DFT results

Within r2SCAN meta-GGA, orthorhombic Sc3GeSe2 (space group Immm, orthorhombic) (uniaxial strain ∥ [100]: +1.5%) is found to have a density of states within about 0.2 eV of the Fermi level of 0.334 states/eV per atom, an energy relative to the unstrained cell of 1.805 meV/atom and a uniaxial stress, positive in tension of 1.833 GPa.

orthorhombic ordered Ge0.5Si0.5O2 (space group Cmmm, orthorhombic) (+1.6% (010) biaxial strain) was studied in DFT (PBEsol), where its energy relative to the unstrained cell equals 10.04 meV/atom and its mean in-plane stress, positive in tension equals 11.42 GPa.

Within SCAN+rVV10, rhombohedral ordered Mg0.2Zn0.8Se (space group R3m, rhombohedral) is found to have a mean electron effective mass of 0.13 m_e.

Within HSE06 hybrid DFT, monoclinic Ir3Ru2NiSc6 (space group C2/m, monoclinic) is found to have a calculated band gap of 0.00 eV.

Within r2SCAN meta-GGA, tetragonal Cu2Pt (space group I4/mmm, tetragonal) is found to have a volume of 12.7 Å³/atom.

rhombohedral ordered AlAs0.4P0.6 (space group R3m, rhombohedral) was studied in optB88-vdW (remark: doubtful: it includes the strain energy of another functional's geometry), where its formation energy equals -0.67 eV/atom.

Ni3Al (space group Fm-3m) was studied in OFR2, where its density of states within about 0.2 eV of the Fermi level equals 0.733 states/eV per atom and its mean Fermi velocity equals 2.948 10⁵ m/s.

rhombohedral Al3Ga2As2Sb3 (space group R3m, rhombohedral) (1.5 GPa) was studied in DFT (PBEsol), where its volume equals 25.7 Å³/atom.